[TASK] near-interfacial silicon vacancy in a SiO2/Si0.75Ge0.25 heterostructure ((110) orientation, Si0.75Ge0.25 strained in plane to match silicon), at a depth of 6.5 Å in the Si0.75Ge0.25 from interface 2, with 2 Ge + 2 Si as nearest neighbors (remark: one site in one model; the same calculation in HSE06 missed its lab check): (0/-1) charge transition level above the VBM of Si0.75Ge0.25 = 0.45 eV
[ωB97M-V without VV10//ωB97X-D3(BJ)] gaseous Cu(nacnac)(CNMe), name: (N,N'-dimethyl-2,4-pentanediiminato)(methyl isocyanide)copper (remark: not checked against measurements): isotropic static electronic polarizability = 25.9 Å³
[harmonic transition-state theory on optB88-vdW//rev-vdW-DF2] cleavage of SiH2Cl2* into SiH2Cl* and Cl* on NiSi(111) with Ni/Si termination and 6.9 preadsorbed Cl per nm², surface cell area 1.16 nm² (remark: the same calculation in rev-vdW-DF2 missed its lab check on clean surfaces' barriers; the layer rearranges into a higher form than its reference, and a lower one may exist): log10 of the reverse rate constant in s⁻¹ at 300 °C, per site at unit coverages = 2.0
[PBE0-D3(BJ)/SMD//B3LYP-D4] process NH2OH + Ge(OH)(GeH3)3 → Ge(OH)(GeH3)2(ONH2) + GeH4 in the aqueous phase, purely implicit solvation in pure water, undissociated molecules at 1 M (remark: checked against only a few measurements): Gibbs free energy change for the reaction at 25 °C = 8.7 kJ mol⁻¹
[LAK on r²SCAN geometries] amorphous In-Zn-O with In:Zn = 5:1, O atom (bonded to 3 In and 1 Zn; to 3 In without the defect; 2.66 Å from the defect) at interstitial H (charge -1; as H on metal; nearest metals In at 1.8 Å, In at 1.9 Å, In at 3.0 Å, In at 3.5 Å and Zn at 3.6 Å) (remark: such values missed their lab check; a learned potential made the glass; usually not the lowest form at this charge): NQCC C_Q for ¹⁷O = 2.80 MHz
[ωB97X-D3(BJ)] gas-phase proton-transfer reaction WO(CH3O)3Cl + CH3OH → WO(CH3O)4 + HCl: r(W–O) for the bond formed in the first product = 1.90 Å, Mayer bond index for the W-O bond formed in the first product = 1.04, Hirshfeld charge of W in the first product = 0.88 e, r_H–Cl (new bond in product 2) = 1.28 Å, BO_Mayer(H–Cl) of the new bond in product 2 = 0.99
[r²SCAN+rVV10] bare InN(10-10) surface, reaction PH3(g) → PH2* + H* (dissociative adsorption; PH2 goes to the N atom and H to the In atom) at two bonded surface atoms (bare In and bare N), 1.61 nm² surface cell (remark: not checked against measurements): E_ads before reaction (negative = bound) = -1.21 eV, product energy referenced to the separated reactants = -2.23 eV
[PBEsol on rescaled r²SCAN geometries] an extra Br atom in amorphous TaN, in one cell, at the highest saddle of the easiest endless path, with nearby atoms N 2.36, Ta 2.36, Ta 2.50, Ta 2.83, Ta 2.87 Å away, without zero-point energy (remark: not checked against measurements; a saddle's energy may be too low, if the glass itself settled; for H in metallic glasses such barriers are mostly above the measured ones; a learned potential made the glass): per-atom activation energy of the permeation coefficient with Br2 gas as the reference state = 5.57 eV, diffusion activation energy E_D = 5.92 eV